Computed values

DFT-HSE06 predicts that a Cd(Si) center in amorphous Hf0.1667Si0.1667O0.6667 (arithmetic mean over sites) (remark: this method missed its lab check; a learned potential made the glass) has a vertical charge transition level above the VBM, charge -1 to -2 of 4.01 eV, an energy separation from the vertical -1 → -2 level up to the conduction band edge of 1.92 eV, a vertical charge transition level above the VBM, charge -2 to -1 of 0.79 eV and an energy separation from the vertical -2 → -1 level up to the conduction band edge of 5.15 eV.
DFT-HSE06 predicts that a Br(O) center in amorphous Al0.4O0.6 (arithmetic mean over sites) (remark: this method missed its lab check; a learned potential made the glass; only 2 of 6 sites gave a value) has a vertical charge transition level above the VBM, charge 0 to +1 of 1.86 eV and an energy separation from the vertical 0 → +1 level up to the conduction band edge of 3.54 eV.
DFT-HSE06 gives F on O's site in amorphous Si4O5N2 (mean over sites) (remark: this method missed its lab check in oxides; a learned potential made the glass; HSE06 spreads holes too much in silica; only 2 of 6 sites gave a value) a vertical charge transition level above the VBM, charge +1 to 0 of 5.19 eV and an energy separation from the vertical +1 → 0 level up to the conduction band edge of 0.58 eV.
DFT-HSE06 predicts that interstitial Ag in amorphous AlN (mean over sites) (remark: this method missed its lab check in oxides; a learned potential made the glass) has a vertical charge transition level above the VBM, charge +2 to +1 of 0.81 eV and an energy separation from the vertical +2 → +1 level up to the conduction band edge of 2.73 eV.
DFT-HSE06 predicts that electrons trapped by the film itself in amorphous Ga0.4O0.6 (arithmetic mean over sites) (remark: this method missed its lab check; a learned potential made the glass; only 1 of 6 sites gave a value) has a vertical charge transition level above the VBM, charge -1 to 0 of 2.41 eV, an energy separation from the vertical -1 → 0 level up to the conduction band edge of 1.26 eV, a vertical charge transition level above the VBM, charge -1 to -2 of 4.66 eV and an energy separation from the vertical -1 → -2 level up to the conduction band edge of -0.98 eV.
DFT-HSE06 predicts that a Zn(Si) center in amorphous N0.5714Si0.4286 (arithmetic mean over sites) (remark: this method missed its lab check in oxides; a learned potential made the glass; only 1 of 6 sites gave a value) has a vertical charge transition level above the VBM, charge 0 to -1 of 1.22 eV and an energy separation from the vertical 0 → -1 level up to the conduction band edge of 2.69 eV.
DFT-HSE06 predicts that Ga on Si's site in amorphous Si2N2O (mean over sites) (remark: this method missed its lab check in oxides; a learned potential made the glass; only 3 of 6 sites gave a value) has a vertical charge transition level above the VBM, charge 0 to -1 of 2.07 eV and an energy separation from the vertical 0 → -1 level up to the conduction band edge of 2.64 eV.
DFT-HSE06 gives Tl on In's site in amorphous InGaZnO4 (mean over sites) (remark: this method missed its lab check; a learned potential made the glass; only 3 of 6 sites gave a value) a vertical charge transition level above the VBM, charge +1 to 0 of 1.87 eV and an energy separation from the vertical +1 → 0 level up to the conduction band edge of 0.81 eV.
DFT-HSE06 predicts that Se on O's site in amorphous SiO2 (mean over sites) (remark: this method missed its lab check; a learned potential made the glass; HSE06 spreads holes too much in silica) has a vertical charge transition level above the VBM, charge -1 to 0 of 5.03 eV and an energy separation from the vertical -1 → 0 level up to the conduction band edge of 2.46 eV.
DFT-HSE06 gives a Ca(Al) center in amorphous Al0.25Hf0.125O0.625 (arithmetic mean over sites) (remark: this method missed its lab check; a learned potential made the glass) a vertical charge transition level above the VBM, charge 0 to -1 of 2.76 eV and an energy separation from the vertical 0 → -1 level up to the conduction band edge of 2.97 eV.
DFT-HSE06 predicts that a Cl(O) center in amorphous Zr0.1667Si0.1667O0.6667 (arithmetic mean over sites) (remark: this method missed its lab check; a learned potential made the glass) has a vertical charge transition level above the VBM, charge 0 to +1 of 3.13 eV and an energy separation from the vertical 0 → +1 level up to the conduction band edge of 2.48 eV.
DFT-HSE06 gives a B(i) center in amorphous Ta0.2857O0.7143 (arithmetic mean over sites) (remark: this method missed its lab check; a learned potential made the glass) a vertical charge transition level above the VBM, charge +2 to +3 of 2.92 eV, an energy separation from the vertical +2 → +3 level up to the conduction band edge of 1.98 eV, a vertical charge transition level above the VBM, charge +1 to +2 of 2.57 eV and an energy separation from the vertical +1 → +2 level up to the conduction band edge of 2.32 eV.